Calculations on BaMg2MnSe4 (Cmcm) with rMS-RPBEl yield a maximum spin magnetic moment on a single atom of 4.246 Bohr magnetons.

With LDA+SOC, we obtain for UNi4In (F-43m) (remark: doubtful) a maximum spin magnetic moment on a single atom of 0.039 Bohr magnetons.

Calculations on a lead substitutional on mercury in beta-mercury(II) sulfide (F-43m) (3.7% Pb doping) with HSE06 yield a maximum spin magnetic moment on a single atom of 0.000 Bohr magnetons.

With LDA+U, we obtain for BiCrF6 (R-3) a maximum spin magnetic moment on a single atom of 2.807 Bohr magnetons.

With HSE06, we obtain for a (111)-oriented film of molybdenum(IV) oxide (~8 Å thick, outermost O replaced by S) a maximum spin magnetic moment on a single atom of 1.418 Bohr magnetons.

With DD-RSH-CAM, we obtain for a neutral oxygen vacancy defect (site 6 of 8) in Na2Te3Mo3O16 (C2) (24-atom simulation cell) (remark: doubtful: the result may have an error that comes from the set-up or the analysis) a maximum spin magnetic moment on a single atom of 0.546 Bohr magnetons.

Calculations on Cu4CrFeSn2S8 (I-4m2) with HSE06 yield a maximum spin magnetic moment on a single atom of 3.574 Bohr magnetons.

Calculations on Sr2CuP2O8 (C2/m) with r2SCAN+D3(BJ)-ATM (remark: not the ground state) yield a maximum spin magnetic moment on a single atom of 0.702 Bohr magnetons.

Calculations on CeC3O6H3 (R3m) with HSE06 yield a maximum spin magnetic moment on a single atom of 0.950 Bohr magnetons.

With HSE06, we obtain for LiBa2Fe2N3 (C2/c) a maximum spin magnetic moment on a single atom of 2.760 Bohr magnetons.

Calculations on the (0001) face of americium trichloride (P6_3/m) (4.1 Å thick film) with PBEsol (remark: doubtful: the result may have an error that comes from the set-up or the analysis) yield a maximum spin magnetic moment on a single atom of 5.724 Bohr magnetons.

With r2SCAN, we obtain for SrEu3Mg4Bi8 (Amm2) a maximum spin magnetic moment on a single atom of 6.940 Bohr magnetons and a mixing energy relative to EuMgBi2 and SrMgBi2 in the I4/mmm structure of 0.427 meV atom⁻¹.

Calculations on U3Sb4 (I-43d) with MS0 (remark: doubtful: the moment doesn't fit the electron count, so bands are partly filled on this k-mesh) yield a maximum spin magnetic moment on a single atom of 2.079 Bohr magnetons. In the lab, it shows an ordered moment of 2.36 μB (Th3P4 type, for U, U5-6 sites, net moment along [001]).

Calculations on the (100) face of SrCo2Ga2 (I4/mmm) (8.3 Å thick film) with mBEEF yield a maximum spin magnetic moment on a single atom of 1.621 Bohr magnetons.

Calculations on Rb2MgCrH6 (P-3m1) with LDA+SOC yield a maximum spin magnetic moment on a single atom of 1.937 Bohr magnetons and a largest absolute orbital contribution to an atom's magnetic moment of 0.018 Bohr magnetons.

Calculations on the (11-20) face of RbFeO6I (P312) (10.1 Å thick film) with vdW-DF-cx yield a maximum spin magnetic moment on a single atom of 3.038 Bohr magnetons.

Calculations on Sr4IrO6 (R-3c) with PBEsol+SOC yield a maximum spin magnetic moment on a single atom of 0.358 Bohr magnetons and a largest absolute orbital contribution to an atom's magnetic moment of 0.307 Bohr magnetons.

Calculations on the (11-20) surface of CsScMnBr6 (P312) (10.2 Å film) with r2SCAN yield a maximum spin magnetic moment on a single atom of 4.595 Bohr magnetons.

With PBEsol, we obtain for a tungsten substitutional on titanium in tialite (dialuminium titanium pentaoxide) (on 1 of 6 sublattice sites) (remark: doubtful: differences from other cells or methods may come from unequal k-meshes, smearings or other settings) a maximum spin magnetic moment on a single atom of 0.760 Bohr magnetons.

Calculations on PrSF (P4/nmm) with GAM yield a maximum spin magnetic moment on a single atom of 2.047 Bohr magnetons.

With N12, we obtain for half-Heusler GdNiSb a maximum spin magnetic moment on a single atom of 6.712 Bohr magnetons.

Calculations on the (110) surface of Co2V2O7 (C2/m) (9.8 Å film) with r2SCAN yield a maximum spin magnetic moment on a single atom of 2.633 Bohr magnetons.

With HSE06, we obtain for Cs4CrSeS3 (Cm) a maximum spin magnetic moment on a single atom of 2.264 Bohr magnetons and a mixing energy relative to Cs4CrSe4 and Cs4CrS4 in the I-42m structure of 0.389 meV atom⁻¹.

With PBEsol, we obtain for Y11ErO18 (P31m) a maximum spin magnetic moment on a single atom of 2.872 Bohr magnetons.